First-principles data

With DFT (r2SCAN), we obtain for RbBaF3 (rubidium barium fluoride) (R3c, no. 161) a volume of 23.5 Å³ per atom.
With evGW0@r2SCAN, we obtain for Mg3STe2 (Imm2, no. 44) a theoretical band gap of 3.69 eV.